{"formula": "CoBrCl", "case": "2D sheet, +1% in-plane biaxial strain", "xc": "DFT (PBEsol)", "largest spin moment on one atom [μB]": 2.440, "energy relative to the unstrained cell [meV/atom]": 1.170, "mean in-plane stress, positive in tension [N/m]": 0.511}
{"formula": "CsNiCl3", "sg": "P6_3/mmc", "case": "+1.2% uniaxial deformation along [0001]", "xc": "DFT (PBEsol)", "largest spin moment on one atom [μB]": 1.446, "energy relative to the unstrained cell [meV/atom]": 0.562, "uniaxial stress, positive in tension [GPa]": 0.635, "experimental value": "unstrained CsNiCl3 (hexagonal, P63/mmc): ordered moment 1 μB (for Ni, 1.6 K)"}
{"formula": "Mn2SeTe", "sg": "Cm", "xc": "HSEsol", "largest spin moment on one atom [μB]": 4.378}
{"formula": "ScBi2FeO6", "sg": "R3", "case": "+6.75% [11-20]/[0001] shear strain", "xc": "PBEsol0", "remark": "not the ground state", "largest spin moment on one atom [μB]": 3.959}
{"formula": "Ca5Fe2V3O14", "sg": "P1", "xc": "DFT (r2SCAN)", "largest spin moment on one atom [μB]": 3.710}
{"formula": "VTaSe4", "sg": "P-6m2", "case": "spins alternating (10-10) planes", "xc": "vdW-DF-cx", "largest spin moment on one atom [μB]": 0.000}
{"formula": "AgZnCrF6", "sg": "P42nm", "xc": "DFT (r2SCAN)", "largest spin moment on one atom [μB]": 2.880}
{"formula": "CuGaCr2Se6", "sg": "R3", "xc": "hybrid DFT (HSE06)", "largest spin moment on one atom [μB]": 3.086}
{"formula": "LiTi2Te4", "sg": "Fd-3m", "xc": "TPSS", "largest spin moment on one atom [μB]": 0.479}
{"formula": "Gd2Pd2Sn", "sg": "P4/mbm", "xc": "PBE+U", "largest spin moment on one atom [μB]": 6.940}
{"formula": "Mo11Fe2Ni13", "sg": "R-3m", "xc": "DFT (PBE)", "largest spin moment on one atom [μB]": 2.450}
{"formula": "Cr3Sn2O9", "sg": "Cc", "xc": "PBE+U", "largest spin moment on one atom [μB]": 2.940}
{"formula": "Cu2CoInF7", "sg": "Imma", "xc": "PBE+U", "largest spin moment on one atom [μB]": 2.800}
{"formula": "NaAgCuF4", "sg": "Pc", "xc": "PBEsol+U", "largest spin moment on one atom [μB]": 0.744}
{"formula": "Gd11Ni4Ag9", "sg": "Cmmm", "xc": "PBE+U", "largest spin moment on one atom [μB]": 7.080}
{"formula": "VO", "sg": "R-3m", "case": "+1% uniaxial strain along [0001], other dimensions held", "xc": "PBEsol+U", "largest spin moment on one atom [μB]": 2.540}